crystal & space group & system & theory & remark & result \\
\hline
YVO₄ & I4₁/amd, No. 141 & Mg incorporated on the Y sublattice & r2SCAN with HSE06 band edges & - & PL band width W(300 K) for electron capture by the 0 state 0.54 eV \\
monoclinic ZrO₂ & P2₁/c, No. 14 & Ca incorporated on the Zr sublattice neighboring Cl incorporated on the O sublattice & HSE06 hybrid DFT & - & net spin moment at charge -1 0 Bohr magnetons; net spin moment at charge -2 1 Bohr magnetons \\
rutile MgF₂ & P4₂/mnm, No. 136 & O incorporated on the F sublattice & DD-RSH-CAM & - & (0/+1) thermodynamic transition level above the valence band edge 4.89 eV; (0/+1) thermodynamic transition level below the conduction band edge 9.35 eV; (−1/0) thermodynamic transition level above the valence band edge 8.99 eV; (−1/0) thermodynamic transition level below the conduction band edge 5.25 eV \\
SrIn2Se4 & Fddd & Mg on In's site, site 32h at 0.09 0.0 0.95 & r2SCAN+rVV10 with HSE06 band edges & further charges may be stable & zero-phonon line for electron capture in charge state 0 2.04 eV; E_rel (e⁻ capture at q = 0) 0.41 eV; mean phonon energy E_ph for capture of an electron by the 0 charge state 21 meV; lower-bound estimate of the Huang–Rhys parameter S for electron trapping in charge state 0 19.9; classical energy barrier to non-radiative electron capture by the defect in charge state 0 1.64 eV; peak emission energy E_em for electron capture at charge 0 (if radiative) 1.63 eV \\
Ga₂TeSe₄ & I4/m, No. 87 & H at an interstitial site & DD-RSH-CAM & - & (0/+1) thermodynamic transition level above the valence band edge 1.48 eV; (0/+1) thermodynamic transition level below the conduction band edge 0.82 eV; (−1/0) thermodynamic transition level above the valence band edge 1.48 eV; (−1/0) thermodynamic transition level below the conduction band edge 0.82 eV \\
In₂Se₂S & I4₁md, No. 109 & N incorporated on the Se sublattice, under the most favorable growth conditions for the defect & r2SCAN+rVV10 with HSE06 band edges & - & defect formation energy E^f for a mid-gap Fermi level 2.96 eV \\
Ir₅Sn₇ & I4mm, No. 107 & (110) surface, terminated by 2 Ir, with Sn beneath & r2SCAN meta-GGA & - & workfunction 4.8 eV \\
CaF2 & Fm-3m & La on Ca's site & PBE0 & - & (0/+1) thermodynamic transition level above the valence band edge 9.01 eV \\
CdGa₄As₄Se & R3m, No. 160 & O incorporated on the As sublattice, Wyckoff site 3a, x = 0, y = 0, z = 0.05 & r2SCAN with HSE06 band edges & - & zero-phonon line for electron capture in charge state 0 0.56 eV; E_rel (e⁻ capture at q = 0) 0.67 eV; mean phonon energy E_ph for capture of an electron by the 0 charge state 9 meV; lower-bound estimate of the Huang–Rhys parameter S for electron trapping in charge state 0 72.0; classical energy barrier to non-radiative electron capture by the defect in charge state 0 0.00 eV \\
NaHoSe2 & R-3m & (10-11) surface, ending in half a plane of Na over Se, from the bulk band edges & HSE06 hybrid DFT & 4f levels left out & E_vac − E_VBM 5.4 eV \\
Sc3RuRh2Ge3 & Amm2 & (011) surface, ending in Rh over Ge & r2SCAN meta-GGA & - & workfunction 4.4 eV \\
cubic Y2O3 & Ia-3 & Ca on Y's site next to N on O's site & PBE0 & - & (+2/+3) thermodynamic transition level above the valence band edge 1.78 eV; (+1/+2) thermodynamic transition level above the valence band edge 2.46 eV; (−1/+1) thermodynamic transition level above the valence band edge 2.53 eV; (−2/−1) thermodynamic transition level above the valence band edge 3.45 eV \\
orthorhombic perovskite BaZrS₃ & - & Zr antisite on the Ba site, under the most favorable growth conditions for the defect & r2SCAN+rVV10 with HSE06 band edges & further charges may be stable & defect formation energy E^f for a mid-gap Fermi level -0.49 eV \\
Bi3GaS6 & Cmc21 & Ga vacancy & r2SCAN+rVV10 with HSE06 band edges & further charges may be stable & (+1/+3) thermodynamic transition level above the valence band edge 1.00 eV; (+1/+3) thermodynamic transition level below the conduction band edge 1.14 eV; (−1/+1) thermodynamic transition level above the valence band edge 1.14 eV; (−1/+1) thermodynamic transition level below the conduction band edge 1.00 eV; (−3/−1) thermodynamic transition level above the valence band edge 1.25 eV; (−3/−1) thermodynamic transition level below the conduction band edge 0.89 eV \\
La3SbO7 & Cmcm & (001) surface, ending in 2 O over LaSb, from the bulk band edges & r2SCAN meta-GGA & - & CBM depth below vacuum 2.4 eV \\
Zr3Ni2PdAl3 & P-62m & (0001) surface, ending in Ni2Al3 over Zr3Pd & r2SCAN meta-GGA & - & workfunction 4.3 eV \\
bulk 2H-MoS₂ & P6₃/mmc, No. 194 & diffusion of S-site N via S vacancies, q = -1, unpaired electrons: 2 & HSE06 hybrid DFT & - & 2D migration barrier in the (0 0 1) plane 2.68 eV; energy of the highest saddle point for an impurity jump 2.68 eV \\
inverse spinel Zn₂SnO₄ & P4₁22, No. 91 & neutral O vacancy, Wyckoff 8d, x = 0.01, y = 0.26, z = 0.76, oxygen-rich growth & r2SCAN meta-GGA & - & formation energy 4.2 eV \\
CaMgSi2O6 & C2/c & Ca on Mg's site & DD-RSH-CAM & - & (0/+1) thermodynamic transition level above the valence band edge 2.20 eV; (0/+1) thermodynamic transition level below the conduction band edge 6.85 eV \\
alpha-quartz SiO2 & P3221 & Al on Si's site next to Ga on Si's site & PBE0 & - & (−1/0) thermodynamic transition level above the valence band edge 1.58 eV; (−2/−1) thermodynamic transition level above the valence band edge 3.79 eV \\
WMo₅Al₂ & P-4m2, No. 115 & (101) surface, terminated by 2 Mo, with 2 Mo and WMo beneath & r2SCAN meta-GGA & - & workfunction 3.8 eV \\
γ-Nb4N3 & I4/mmm & neutral N vacancy, site 4d at 0 0.5 0.25, N-rich & r2SCAN meta-GGA & - & formation energy 2.5 eV \\
Al₂SiTe & I-42d, No. 122 & Ti incorporated on the Al sublattice & r2SCAN+rVV10 with HSE06 band edges & - & zero-phonon line for electron capture in charge state +1 0.95 eV; E_rel (e⁻ capture at q = +1) 0.11 eV; peak emission energy E_em for electron capture at charge +1 (if radiative) 0.84 eV; PL band width W(300 K) for electron capture by the +1 state 0.18 eV \\
SrCa(CO₃)₂ & Pmc2₁, No. 26 & (010) surface, O-terminated, with 2 O beneath, from the bulk band edges & HSE06 hybrid DFT & - & E_vac − E_VBM 7.1 eV \\